First-principles data

Crystal	Case	Method	Remark	E_elec(PC) rel. to isolated reactants [kJ/mol]
splitting of the Ge-Ge bond by HF under aqueous conditions in the Ge(GeH3)(OH)2-GeH3 cluster representing germanium	1 M etchant, 6 more waters treated explicitly, associative channel	ωB97M-V/SMD//B3LYP-D4	this method missed its lab check	-65.5
aqueous oxidation of the Ge-Si bond of Ge(OH)-Si at a corner of a ten-atom cage cut from silicon and capped with H, as on a (111) face, with Si elsewhere (a cluster model of SiGe) by H2O2	3 more waters included explicitly, 1 mol dm⁻³ etchant, oxidation proceeds stepwise	ωB97M-V/SMD//B3LYP-D4	this method missed its lab check	-470.3